First-principles data

According to r2SCAN+rVV10, SnHgAg2Te2S2 in Fmm2 has an Ag-4d N(EF) per eV per Ag atom of 0.008, a Hg-5d N(EF) per eV per Hg atom of 0.001, a Sn-5s N(EF) per eV per Sn atom of 0.00, a Sn-5p N(EF) per eV per Sn atom of 0.001, a Te-5s N(EF) per eV per Te atom of 0.00 and a Te-5p N(EF) per eV per Te atom of 0.047. According to r²SCAN, MoTi2 in I4/mmm has a Ti-3d N(EF) per eV per Ti atom of 1.10 and a Mo-4d N(EF) per eV per Mo atom of 0.89. At the r²SCAN level, PtPd4Ti in C2/m shows a Ti-3d N(EF) per eV per Ti atom of 1.02, a Pd-4d N(EF) per eV per Pd atom of 0.35 and a Pt-5d N(EF) per eV per Pt atom of 0.59. At the r²SCAN level, Zn2Mg2Sr in C2/m shows a Sr-4d N(EF) per eV per Sr atom of 1.02 and a Zn-3d N(EF) per eV per Zn atom of 0.006. According to r2SCAN+rVV10, GaY4GeTe2 in P2/m has an Y-4d N(EF) per eV per Y atom of 0.57, a Ga-4s N(EF) per eV per Ga atom of 0.002, a Ga-4p N(EF) per eV per Ga atom of 1.08, a Ge-4s N(EF) per eV per Ge atom of 0.002, a Ge-4p N(EF) per eV per Ge atom of 0.47 and a Te-5s N(EF) per eV per Te atom of 0.005. According to r²SCAN, niobium(IV) oxide (NbO2) in I41/amd has a Nb-4d N(EF) per eV per Nb atom of 0.55 and an O-2p N(EF) per eV per O atom of 0.073. According to r²SCAN, BiCu5La12 in Immm has a La-5d N(EF) per eV per La atom of 0.98, a La-4f N(EF) per eV per La atom of 0.096, a Cu-3d N(EF) per eV per Cu atom of 0.11, a Bi-6s N(EF) per eV per Bi atom of 0.026 and a Bi-6p N(EF) per eV per Bi atom of 0.20. At the r²SCAN level, EuAmV2O8 in I-4m2 shows a Eu-5d N(EF) per eV per Eu atom of 0.021, a Eu-4f N(EF) per eV per Eu atom of 4.95, an Am-6d N(EF) per eV per Am atom of 0.037, an Am-5f N(EF) per eV per Am atom of 3.41, a V-3d N(EF) per eV per V atom of 0.053 and an O-2p N(EF) per eV per O atom of 0.082. At the r²SCAN level, Zn4Cu2Sr3 in C2/m shows a Sr-4d N(EF) per eV per Sr atom of 0.88, a Cu-3d N(EF) per eV per Cu atom of 0.075 and a Zn-3d N(EF) per eV per Zn atom of 0.007. According to r2SCAN+rVV10, Sr4Rh2CuZn in P-6m2 has a Sr-4d N(EF) per eV per Sr atom of 0.58, a Rh-4d N(EF) per eV per Rh atom of 0.60, a Cu-3d N(EF) per eV per Cu atom of 0.23 and a Zn-3d N(EF) per eV per Zn atom of 0.021. At the r²SCAN level, Pd8SiBi2 in C2/m shows a Pd-4d N(EF) per eV per Pd atom of 0.26, a Si-3p N(EF) per eV per Si atom of 0.28, a Bi-6s N(EF) per eV per Bi atom of 0.063 and a Bi-6p N(EF) per eV per Bi atom of 0.49. According to r²SCAN, InCuPd4 in C2/m has a Pd-4d N(EF) per eV per Pd atom of 0.30, a Cu-3d N(EF) per eV per Cu atom of 0.12, an In-5s N(EF) per eV per In atom of 0.096 and an In-5p N(EF) per eV per In atom of 0.28. According to r²SCAN, Bi3CaO7 in Pnma has a Ca-3d N(EF) per eV per Ca atom of 0.031, a Bi-6s N(EF) per eV per Bi atom of 0.19, a Bi-6p N(EF) per eV per Bi atom of 0.070 and an O-2p N(EF) per eV per O atom of 0.29. According to r²SCAN, SnPdBiO6 in P-31c has a Bi-6s N(EF) per eV per Bi atom of 0.56, a Bi-6p N(EF) per eV per Bi atom of 0.030, a Pd-4d N(EF) per eV per Pd atom of 0.43, a Sn-5s N(EF) per eV per Sn atom of 0.021, a Sn-5p N(EF) per eV per Sn atom of 0.047 and an O-2p N(EF) per eV per O atom of 0.37. At the r²SCAN level, Au4LaSi2 in Cmmm shows a La-5d N(EF) per eV per La atom of 0.42, a La-4f N(EF) per eV per La atom of 0.12, an Au-5d N(EF) per eV per Au atom of 0.082 and a Si-3p N(EF) per eV per Si atom of 0.27. At the r²SCAN level, AuLa3 in Pnma shows a La-5d N(EF) per eV per La atom of 0.91, a La-4f N(EF) per eV per La atom of 0.10 and an Au-5d N(EF) per eV per Au atom of 0.057.